DFT results

1. bare W(110) versus amorphous Si3N4 with 4.3 NH2 and 4.3 NH per nm², initial uptake of tetrakis(tert-butoxo)hafnium after the inhibitor trimethoxy(propyl)silane (100 Pa; a layer with a one-molecule gap in each cell wherever it stays), precursor at 10 Pa: transition-state theory on r²SCAN+rVV10 (no better than guessing on published processes) (remark: this method missed its lab check on sticking probabilities; first steps on ideal surfaces, not a film's selectivity; one patch of a glass that a learned potential made; the slab has a lower form; this approach missed its lab check on selectivity) log10 of the W(110)/Si3N4 uptake rate ratio at 150 °C -2.3